monoclinic tin(II) phosphite (Cc) by r2SCAN+rVV10 => exfoliation energy 21.5 meV/Å², exfoliation energy 50 meV/atom, layer ionisation energy 6.39 eV
monoclinic Ba₆AuP₂ (C2/m) by r2SCAN+rVV10 => exfoliation energy 35.1 meV/Å², exfoliation energy 222 meV/atom, layer states at Fermi level 0.64 per eV per atom, layer work function 2.81 eV, layer net moment 0.63 μB per formula unit
rhombohedral TaP₂Se₆ (R3) by r2SCAN+rVV10 => exfoliation energy 18.1 meV/Å², exfoliation energy 69 meV/atom, layer states at Fermi level 0.37 per eV per atom, layer step in vacuum level 0.23 eV, layer thickness between outermost nuclei 3.28 Å
monoclinic vanadium ditelluride (C2/m) by r2SCAN+rVV10 => exfoliation energy 23.8 meV/Å², exfoliation energy 96 meV/atom, layer states at Fermi level 0.25 per eV per atom, layer work function 5.10 eV, layer net moment 1.32 μB per formula unit